First-principles data

amorphous In-Ga-Zn-O (In:Ga:Zn = 4:2:3), Ga atom (neighbours O at 1.84 and 1.88 Å; H at 1.56 and 1.67 Å; nearest metal Zn at 2.93 Å; 1.55 Å from the defect) at an O vacancy holding two H (charge 0; as two H on metals; the missing O was bonded to 1 In, 1 Ga and 2 Zn; nearest metals Ga at 1.6 Å, Zn at 1.9 Å, In at 2.5 Å, Zn at 2.7 Å and Zn at 3.4 Å); HSE06 ΔSCF on r2SCAN geometries (remark: not checked against measurements; a learned potential made the glass); E_B(Ga 2p) − ⟨E_B(Ga 2p, defect-free film)⟩ -0.10 eV
o-HfO2 (Pca21), C atom occupying an O lattice site (C_O), charge +1, at a 4-fold site of O, C1 symmetry, local vibrational mode: the only one, mainly a stretch of O-C; DFT-r2SCAN; mode kinetic energy fraction on the defect C 0.63; fraction of the mode's kinetic energy on one O atom 1.46 Å from the defect C atom 0.35
clean W(110), C atom (bonded to 2 H, C and Zn, and to W of the surface) of intact adsorbed ZnEt2, surface coverage 0.88 nm⁻²; r2SCAN ΔSCF on r2SCAN+rVV10 geometries (remark: its lab check passed, but had no case like this; at best metastable, as a reacted form is lower); C 1s binding energy (referenced to the Fermi level, calibrated to one measured line) 283.73 eV
bare Al(111), ordered monolayer of the thiol C12H23F3S (R-SH → RS* + ½ H2, R = 12,12,12-trifluorododecyl), 4.15 molecules per nm², 2 per cell; rev-vdW-DF2 (remark: this kind of calculation missed its lab check; such tilts were far too large); average angle between the molecular tails and the surface normal 41 °
SiO2/4H-SiC(1-100) interface, Si atom (bonded to 4 C at 1.88 to 1.91 Å; 3.7 Å from the defect's centre; 1.9 Å into the 4H-SiC from the interface) at interstitial H (charge -1; 5.5 Å into the 4H-SiC from the interface) in a stack; PBEsol ΔSCF on HSE06 geometries (remark: atoms' shifts narrowly missed their lab check; one small model of the interface; the frozen core made Si's shifts 12% too large in test molecules); Si 2p binding energy shift with respect to the same atom without the defect -0.45 eV; initial-state term of ΔE_B(Si 2p) relative to the same atom in the defect-free model -0.44 eV; final-state contribution to the Si 2p core-level shift relative to the same atom without the defect -0.01 eV
clean AlN(10-10), N atom (bonded to 2 C and Si, and to Al of the surface) of intact adsorbed SiH3(NMe2), surface coverage 1.08 nm⁻²; r2SCAN ΔSCF on r2SCAN+rVV10 geometries (remark: its lab check passed, but had no case like this; at best metastable, as a reacted form is lower); E_B(N 1s) (adsorbate-free surface E_vac = 0, calibrated to one experimental line) 403.92 eV; nitrogen 1s core-electron binding energy shift (ΔCEBE) from the same level in the substrate 2.81 eV; initial-state term of ΔE_B(N 1s) relative to the substrate line 2.44 eV; final-state contribution to the N 1s core-level shift relative to the substrate peak 0.37 eV
H_i defect in amorphous Sn-Zn oxide, cation ratio Sn:Zn = 1:1, averaged across samples; HSE06 (relaxed in HSE06) (remark: a learned potential made the glass; not checked against measurements; the RPA puts such levels lower in energy); energy below the CB edge at which the formation energies of the most stable +1 site and the most stable -1 site cross (hydride only for charge -1) -1.00 eV
third transition state in the aqueous cleavage of the Si-O bond of Si(NH2)3-OSiH3 (a cluster model of silicon oxynitride) by HO2⁻ (keeping its O-O bond), 3 further explicit waters, etchant at 1 mol/L, associative path; at this point: Si-O forms; B3LYP-D4/C-PCM; Si–O_LG distance (LG: leaving group) 1.730 Å; imaginary frequency magnitude 91 cm^-1; bond-forming Si–O distance 2.640 Å; angle between the forming bond and the leaving-group bond 77 °
Ru2Si (Pnma), interstitial N next to a vacancy of Ru, vacancy on the 4c Ru site whose nearest neighbor is Si at 2.45 Å; PBEsol + defect scattering theory (remark: not checked against measurements); direction-averaged residual resistivity per atomic percent in the dilute limit 50.1 μΩ cm per at.%
hydroxylated (001) face of anatase-phase TiO2 bearing 4.7 terminal OH groups per square nanometer, C atom (bonded to H and 2 N; C-N 1.33 to 1.34 Å) of intact adsorbed 1,2,4-triazole, surface coverage 0.78 nm⁻²; HSE06 ΔSCF on r2SCAN+rVV10 geometries (remark: not checked against measurements; the real surface's full reconstruction is left out); core-level C 1s binding-energy shift (relative to C bonded to H and 2 N in gaseous triazole, 1.32 and 1.36 Å from its heavy neighbours) -0.13 eV
the reaction SiH3Cl* → SiH3* + Cl* on Ni/Si-terminated NiSi(111) precovered with 0.6 iPr-dad per nm², 1.54 nm² cell, iPr-dad: 1,4-diisopropyl-1,4-diazabutadiene; r2SCAN+rVV10//rev-vdW-DF2 (remark: not checked against measurements; an adsorbed state may be short-lived); reaction energy relative to isolated adsorbed species, without coadsorbate interactions -1.61 eV
monoclinic ZrO2 (P21/c), C interstitial defect (C_i), μ_tot(q = +1) = 1 μB, μ_tot(q = 0) = 0 μB; r2SCAN + one-dimensional multiphonon theory with HSE06 coupling (remark: one charge is never the lowest (negative U); near or past the s-wave limit, so it only shows fast capture; such values missed their lab check badly, and real capture can be far faster); σ_n (direct multiphonon, 300 K, q = +1) 2.4e-14 cm²